Calculations on gaseous In(OiPr)2 (name: diisopropoxoindium) with binary-encounter-Bethe (BEB) theory on G0W0 levels//ωB97X-D3(BJ) (remark: not checked against measurements) yield a total electron impact ionisation cross-section at 50 eV of 24.1 Å², a total electron impact ionisation cross-section at 70 eV of 25.8 Å², a total electron impact ionisation cross-section at 100 eV of 25.4 Å², a total electron impact ionisation cross-section at 200 eV of 20.6 Å², a total electron impact ionisation cross-section at 500 eV of 12.4 Å² and a total electron impact ionisation cross-section at 1000 eV of 7.60 Å².